Q: What does r2SCAN meta-GGA give for Cs8Hf4AsF21 (No. 150) (remark: without LO-TO splitting)?
A: The highest phonon wavenumber at q = 0 (without LO–TO splitting) is 579 1/cm.

Q: What does r2SCAN meta-GGA give for Mg6V4O13(AsO4)2 (C2/m)?
A: The static dielectric constant is 19.4.

Task: estimate the r2SCAN meta-GGA result for NaRhS2 (No. 160).
Answer: volume per atom 17.9 Å³ per atom

Task: estimate the r²SCAN+rVV10 result for Tl4Sn3Se5 (No. 164).
Answer: volume per atom 29.1 Å³ per atom